{"compound": "O interstitial near the amorphous Al2O3/amorphous InGaZnO4 interface", "system": "5.3 Å into the amorphous InGaZnO4 from interface 2, bonded to 1 Ga + 1 O + 1 Zn at charge +2, bonded to 1 Ga + 2 In at charge -2", "method": "r2SCAN", "remark": "one site in one model; the glass itself may hold the carrier; not converged with the cell's size; its depth differs with its charge; the same calculation in HSE06 missed its lab check", "defect level (0/-2) above E_V of a-InGaZnO4 [eV]": 0.90}
{"compound": "an O vacancy with added H near the interface of amorphous SiO2 on amorphous InGaZnO4 (model 2)", "system": "0.4 Å into the amorphous SiO2 from interface 1", "method": "TASK", "remark": "one site in one model; one charge is only metastable; includes a wider rearrangement of the stack; the same calculation in HSE06 missed its lab check", "defect level (+1/0) above E_V of a-InGaZnO4 [eV]": 3.62, "defect level (+1/-1) above E_V of a-InGaZnO4 [eV]": 2.61}